We ran DD-RSH-CAM on substitutional Mn on the Mg site in tetragonal MgF$_{2}$ and found that its distance from the Mn atom to its nearest neighbour, F (charge 0) is 2.08 Å, its displacement of the Mn atom from the lattice site (charge 0) is 0.00 Å, its distance from the Mn atom to its nearest neighbour, F (charge -1) is 2.20 Å and its displacement of the Mn atom from the lattice site (charge -1) is 0.00 Å.